Task: estimate the ωB97X-D3(BJ) result for an intermediate of the gas-phase ligand exchange CoCp2 + Al(CH3)3 → Co(CH3)Cp + Al(CH3)2Cp (doublet, old and new bonds simultaneously present).
Answer: scissile Co–C bond distance 2.21 Å, MBO(Co–C) for the bond broken during the reaction 0.97, scissile Al–C bond distance 2.13 Å, MBO(Al–C) for the bond broken during the reaction 0.53, r_Co–C (bond formed during the reaction) 2.05 Å and MBO(Co–C) for the bond formed during the reaction 0.67